Computed values

## ordered In0.5Ga1.5O3 (space group Cm), N_O, 2a site at x = 0.31, y = 0, z = 0.41, growth conditions giving the lowest defect formation energy
r2SCAN with HSE06 band edges results
remark: The perfect crystal gains by a distortion that a defect or a carrier set off in another calculation, so it is probably unstable at 0 K, and these numbers are for the undistorted form
formation energy with Fermi level in mid gap: 2.23 eV

## B2Fe5 (space group Cmmm), (001)-oriented surface, outermost layer 3 Fe, subsurface Fe2B2 and, on the other side, outermost layer Fe2B2, subsurface 3 Fe
r2SCAN results
mean surface energy: 2.99 J/m²
mean tensile surface stress averaged over directions: 1.7 N/m

## baddeleyite (O2Zr), C_O
r2SCAN results
remark: C_O(+6) may not be converged; the host may rearrange around C_O(+4)
transition level above valence band (+6/+4): 1.60 eV

## PbSb2O6-type CaSb2O6 (space group P-31m), (10-10) surface, ending in half a plane of CaO2 over Sb
r2SCAN results
surface energy: 1.49 J/m2

## Ba2F4O3W (space group Cc), H_i
r2SCAN with HSE06 band edges results
emission width at 300 K (hole capture at charge 0): 0.78 eV

## BaGa2O4 (space group Cmc21), (110) surface, ending in GaO2 over Ba
r2SCAN results
outer atoms move out from slab middle (Ga): -0.03 Å

## CaF2 (space group Fm-3m), Vac_Ca–La_Ca center
HSE06 results
remark: the host may rearrange around La_Ca–v_Ca(+1)
transition level above valence band (+1/0): 1.22 eV
transition level below conduction band (+1/0): 8.23 eV

## As4BeMgSn2 (space group I-4), tin-site vanadium, Wyckoff position 2d (0, 0.5, 0.75)
r2SCAN+rVV10 with HSE06 band edges results
zero phonon line (electron capture at charge 0): 0.92 eV
relaxation energy (electron capture at charge 0): 0.16 eV
mean phonon energy (electron capture at charge 0): 29 meV
lower bound on the Huang Rhys factor (electron capture at charge 0): 5.3
classical barrier to nonradiative capture (electron capture at charge 0): 0.93 eV
emission peak if radiative (electron capture at charge 0): 0.76 eV

## Al5BaNi2 (space group Immm), (011)-oriented surface, outermost layer half a plane of Ba, subsurface Al
r2SCAN results
tensile surface stress averaged over directions: 0.1 N/m

## LuCu2 (space group Imma), (001) surface, ending in 2 Cu over Lu
r2SCAN results
outer atoms move out from slab middle (Cu): -0.07 Å

## BeCdTe2 (space group I-42d), (110)-oriented surface, outermost layer Te, subsurface CdBe, from the bulk band edges
r2SCAN+rVV10 results
ionization energy: 5.47 eV

## F5FeSr (space group P21/c), (010)-oriented surface, outermost layer half a plane of F, subsurface F, from the bulk band edges
HSE06 results
ionization energy: 9.63 eV